DFT results

r²SCAN predicts that tetragonal Mn₂NiZnN [#123] has an energy of formation of -0.33 eV per atom.
r²SCAN gives tetragonal V₄MoIr₅ [#123] an energy of formation of -0.51 eV per atom.
r²SCAN+rVV10 gives vacancy-ordered double perovskite Rb2PdBr6 [Fm-3m] an energy of formation of -1.15 eV per atom.
r²SCAN gives tetragonal Mg₂ZnSn [#123] an energy of formation of -0.08 eV per atom.
r²SCAN predicts that HfTi2Ni2Pd2As4 [Pm] has an energy of formation of -0.78 eV per atom.
r²SCAN gives monoclinic Ba₂RhIrO₆ [#12] an energy of formation of -1.85 eV per atom.
r²SCAN predicts that LiAcOS [P4/nmm] has an energy of formation of -2.71 eV per atom.
r²SCAN gives tetragonal K₂ZnHfO₄ [#82] an energy of formation of -2.40 eV per atom.
r²SCAN gives monoclinic lanthanum chloride molybdate [#12] an energy of formation of -2.76 eV per atom.
r²SCAN+U predicts that monoclinic Li₂CoRh₂O₆ [#12] has an energy of formation of -1.41 eV per atom.
r²SCAN gives monoclinic RbNa₂AlF₆ [#14] an energy of formation of -3.36 eV per atom.
r²SCAN predicts that tetragonal Y₂SbO₂ [#139] has an energy of formation of -2.97 eV per atom.
r²SCAN gives YAu4Sn2 [R-3m] an energy of formation of -0.40 eV per atom.
r²SCAN gives orthorhombic Na₁₅SnGe₈P [#63] an energy of formation of -0.26 eV per atom.
r²SCAN+rVV10 gives cubic Fr₂PuBr₆ [#225] an energy of formation of -1.86 eV per atom.
r²SCAN gives tetragonal La₃ZnN₃ [#123] an energy of formation of -1.23 eV per atom.
r²SCAN+rVV10 predicts that triclinic C₁₀H₁₁NO₃S [#2] has an energy of formation of -0.24 eV per atom.
r²SCAN+U gives α-cobalt(II) metavanadate an energy of formation of -2.12 eV per atom.
r²SCAN predicts that tetragonal WNi₁₄Ga [#123] has an energy of formation of -0.05 eV per atom.
r²SCAN gives TaMn2Pd8 [C2/m] an energy of formation of -0.42 eV per atom.
r²SCAN gives triclinic NpCoGe [#2] an energy of formation of -0.47 eV per atom.
r²SCAN+rVV10 gives CrPSe3S [C2/m] an energy of formation of -0.47 eV per atom.
r²SCAN+rVV10 predicts that C8H24FeGe4N2S10 [I-4] has an energy of formation of -0.26 eV per atom.
r²SCAN gives rhombohedral Y₄ZnInAl₂ [#166] an energy of formation of -0.47 eV per atom.